{"formula": "α-Al2O3", "case": "Si_Al–Si_Al, charge -2, atom: O with 1 Si at 1.64 Å and 2 Al at 1.84 to 1.85 Å, 1.6 Å from the defect", "xc": "DFT (r2SCAN)", "remark": "leaves out electrons in basins with no nucleus", "Bader charge of O (ground state) [e]": -1.66, "change in the Bader charge of O (from the perfect crystal) [e]": 0.01}
{"formula": "the reaction TiF4* + Si* → TiF3* + SiF* on Si-terminated C54-TiSi2(111) precovered with 8.8 Si per nm²", "case": "1.36 nm² cell", "xc": "rev-vdW-DF2", "remark": "this method missed its lab check on clean surfaces' barriers; the barrier may be too low, as DFT didn't follow the whole path; DFT didn't follow the whole path", "activation barrier from the separately adsorbed reactants [eV]": 0.28, "reverse activation barrier from the separately adsorbed products [eV]": 0.43}
{"formula": "reaction CH3OH* → CH3* + OH* on Ru/Si-terminated CsCl-type RuSi(110)", "xc": "optB88-vdW//rev-vdW-DF2", "remark": "the same calculation in rev-vdW-DF2 missed its lab check", "activation barrier from the adsorbed reactant [eV]": 1.30, "energy of the transition state relative to the gas-phase reactant [eV]": 0.69}
{"formula": "AlN(10-10) with coadsorbed NH2 and H, one on each first-layer Al and N atom, respectively", "case": "surface N atom (bonded to H and Al, and to Hf of the adsorbate; accepting an H bond from N, donating an H bond to N; level with the adsorbate-free surface's top heavy atom) beside the adsorbed product of the step N-H* + HfCl4 → N-HfCl3* + HCl, coverage 1.08 per nm²", "xc": "r2SCAN ΔSCF on r2SCAN+rVV10 geometries", "remark": "its lab check passed, but had no case like this; the product may have lower forms", "core-level N 1s binding energy (from the vacuum level of the adsorbate-free surface, calibrated to one measured line) [eV]": 400.71, "core-level N 1s binding-energy shift (relative to the substrate's own line) [eV]": -0.16, "initial-state part of the N 1s shift (relative to the substrate's own line) [eV]": -0.36, "final-state (screening) part of the N 1s shift (relative to the substrate's own line) [eV]": 0.20}
{"formula": "otherwise H-terminated Si(111)", "case": "reaction Br* + H* → HBr(g) (recombinative desorption) at two neighbouring top atoms (Ge-Br and Ge-H), 1.15 nm² cell", "xc": "rev-vdW-DF2//r2SCAN+rVV10", "remark": "r2SCAN+rVV10 missed its lab check on barriers", "activation barrier [eV]": 2.20, "reverse barrier (from the adsorbed products) [eV]": -0.07, "overall barrier (largest rise from any state to a later one, desorption included) [eV]": 2.58}
{"formula": "a Zn vacancy with added H near the interface of amorphous HfO2 on amorphous InGaZn4O7", "case": "2.2 Å into the amorphous InGaZn4O7 from interface 1", "xc": "hybrid DFT (HSE06)", "remark": "one site in one model; includes a wider rearrangement of the stack; the passivant doesn't stay bonded at the defect; its depth differs with its charge; not checked against measurements", "binding energy (positive if bound) relative to a free H atom (Fermi level at the CBM of amorphous InGaZn4O7) [eV]": 3.24}
{"formula": "clean NiSi(010) (Pnma setting, b the shortest axis)", "case": "reaction HfCl4 → HfCl3* + Cl* at a full inhibitor layer of aniline (bound by aniline → C6H6N* + H*; 2.7 per nm²), less one molecule per cell,, 1.13 nm² cell, gas at 10 Pa", "xc": "transition-state theory on r2SCAN+rVV10", "remark": "not checked against measurements; other bonds change too; the slab has a lower form; with estimated vibrations", "Arrhenius activation energy of the reaction from the adsorbed state (250 °C) [eV]": 0.23, "log10 of the prefactor of the reaction from the adsorbed state in s⁻¹ (250 °C)": 13.1, "log10 of the rate constant of the reaction from the adsorbed state in s⁻¹ (250 °C)": 10.9, "log10 of the reverse rate constant in s⁻¹ (250 °C)": 12.1, "log10 of the forward rate per site in s⁻¹, ignoring the reverse reaction (250 °C)": 4.1}
{"formula": "amorphous HfO2 with 6.7 OH per nm²", "case": "reaction O-H* + Hf(MeCp)2Me(OMe) → O-Hf(MeCp)2Me* + MeOH (Hf(MeCp)2Me(OMe) = methoxo(methyl)bis(methylcyclopentadienyl)hafnium), 1.19 nm² cell, gas at 10 Pa", "xc": "transition-state theory on optB88-vdW//r2SCAN+rVV10", "remark": "r2SCAN+rVV10 missed its lab check on sticking probabilities; a lower path may exist; one patch of a glass that a learned potential made", "Arrhenius activation energy of the reaction from the adsorbed state (250 °C) [eV]": 0.97, "log10 of the rate constant of the reaction from the adsorbed state in s⁻¹ (250 °C)": 2.1, "log10 of the reverse rate constant in s⁻¹ (250 °C)": 10.4, "log10 of the reaction probability per collision (250 °C)": -2.1}
{"formula": "As1 In1", "xc": "r2SCAN + Boltzmann transport (3- and 4-phonon scattering)", "remark": "the host's gap nearly or wholly closes in this functional; only informally compared with measurements", "lattice thermal conductivity at 300 K (isotopically pure) [W/(m K)]": 24.2}
{"formula": "bare W(110) surface", "case": "dichlorobis(cyclopentadienyl)hafnium adsorbed on a full inhibitor layer of acetic acid (bound by AcOH → C2H3O2* + ½ H2; 7.4 per nm²), less one molecule per cell,, 1.48 nm² cell, gas at 10 Pa", "xc": "transition-state theory on optB88-vdW//r2SCAN+rVV10", "remark": "not checked against measurements; with estimated vibrations", "log10 of the equilibrium fractional coverage by the intact molecule, ignoring reactions (250 °C)": -9.3}
{"formula": "ZnO (wurtzite, P6_3mc)", "case": "(0001) film at -3% biaxial strain", "xc": "DFT (r2SCAN)", "remark": "not checked against measurements", "lattice constant a [Å]": 3.138, "lattice constant c [Å]": 5.365}
{"formula": "amorphous InGaZnO4 of low density (5.53 g/cm³)", "case": "O atom (bonded to 2 Ga and 1 Zn at 1.83 to 1.95 Å), defect-free, quenched sample 5", "xc": "HSE06 on r2SCAN geometries", "remark": "such values missed their lab check; a learned potential made the glass", "quadrupole coupling C_Q of ¹⁷O [MHz]": 5.14}
{"formula": "4H-SiC", "case": "La_Si, on the 2a site with 4 C neighbours at a mean 1.88 Å", "xc": "hybrid DFT (HSE06)", "distance from the La atom to its nearest neighbour, C (charge -1) [Å]": 2.30, "displacement of the La atom from the lattice site (charge -1) [Å]": 0.03}
{"formula": "a single Ir adatom on Cu(111) under 3% of biaxial compression", "xc": "transition-state theory on r2SCAN+rVV10", "remark": "not checked against measurements", "rate per path of hopping in the easiest direction (25 °C) [s⁻¹]": 4.1e+10, "rate per path of hopping in the easiest direction (100 °C) [s⁻¹]": 8.9e+10}
{"formula": "tetragonal (P42/nmc) ZrO2 with Y on 12.5% of the cation sites, Ce on 6.25% of the cation sites and compensating vacancies on 3.12% of the O sites", "case": "stress-free, one quasi-random Zr26Y4Ce2O62 cell", "xc": "hybrid DFT (HSE06)", "remark": "not checked against measurements; the tetragonal cell is distorted, and is tetragonal only on average", "shortest edge of the pseudocubic cell [Å]": 5.147, "middle edge of the pseudocubic cell [Å]": 5.153, "longest edge of the pseudocubic cell [Å]": 5.202}
{"formula": "CoSi2", "sg": "Fm-3m", "case": "fluorite-type structure, in tension along [111], other stresses relaxed", "xc": "DFT (r2SCAN)", "remark": "the structure may change to another form before the highest stress; past the first instability in r2SCAN", "shortest Si-Si distance (among the unstrained crystal's neighbours, at the highest stress) [Å]": 2.53, "longest Si-Si distance (among the unstrained crystal's neighbours, at the highest stress) [Å]": 3.26, "shortest Co-Si distance (among the unstrained crystal's neighbours, at the highest stress) [Å]": 2.39, "longest Co-Si distance (among the unstrained crystal's neighbours, at the highest stress) [Å]": 2.79}